Computed values

Formula & Space group & Theory & Result \\
\hline
chalcopyrite copper gallium diselenide & - & the study of doping limits (r2SCAN, against HSE06's band edges) & VBM-referenced Fermi energy at the hole-doping limit -0.33 eV; n-type doping limit below the conduction band minimum 0.43 eV \\
RaZrO3 & Pm-3m & the study of doping limits (r2SCAN, against HSE06's band edges) & VBM-referenced Fermi energy at the hole-doping limit 0.92 eV \\
B3 magnesium selenide & - & the study of doping limits (r2SCAN+rVV10, against HSE06's band edges) & VBM-referenced Fermi energy at the hole-doping limit 0.41 eV; n-type doping limit below the conduction band minimum -0.70 eV \\
CuZn$_{2}$InSe$_{4}$ & I$\bar{4}$, No. 82 & the study of doping limits (r2SCAN+rVV10, against HSE06's band edges) & VBM-referenced Fermi energy at the hole-doping limit 0.28 eV; n-type doping limit below the conduction band minimum 0.22 eV; min(n-type doping limit below CBM, p-type doping limit above VBM) 0.22 eV \\
AgCuZrTe$_{3}$ & C2/m, No. 12 & the study of doping limits (r2SCAN, against HSE06's band edges) & VBM-referenced Fermi energy at the hole-doping limit -0.04 eV; n-type doping limit below the conduction band minimum 0.15 eV \\
InPaO$_{4}$ & I4$_{1}$/amd, No. 141 & the study of doping limits (r2SCAN, against HSE06's band edges) & VBM-referenced Fermi energy at the hole-doping limit 2.46 eV \\
BiScO$_{4}$ & I4$_{1}$md, No. 109 & the study of doping limits (r2SCAN, against HSE06's band edges) & VBM-referenced Fermi energy at the hole-doping limit 1.32 eV; n-type doping limit below the conduction band minimum -0.72 eV \\
AgCdGaTe$_{3}$ & Cc, No. 9 & the study of doping limits (r2SCAN+rVV10, against HSE06's band edges) & VBM-referenced Fermi energy at the hole-doping limit 0.08 eV; n-type doping limit below the conduction band minimum 0.37 eV; min(n-type doping limit below CBM, p-type doping limit above VBM) 0.08 eV \\
BaMg$_{2}$P$_{2}$ & P$\bar{3}$m1, No. 164 & the study of doping limits (r2SCAN+rVV10, against HSE06's band edges) & VBM-referenced Fermi energy at the hole-doping limit 0.20 eV; n-type doping limit below the conduction band minimum -0.886 eV \\
thorite (thorium silicate) & - & the study of doping limits (r2SCAN, against HSE06's band edges) & VBM-referenced Fermi energy at the hole-doping limit 0.80 eV \\
ZnTiNb$_{2}$O$_{8}$ & Cm, No. 8 & the study of doping limits (r2SCAN, against HSE06's band edges) & VBM-referenced Fermi energy at the hole-doping limit 2.19 eV \\
Ba$_{2}$ZnO$_{3}$ & C2/c, No. 15 & the study of doping limits (r2SCAN, against HSE06's band edges) & VBM-referenced Fermi energy at the hole-doping limit 0.46 eV \\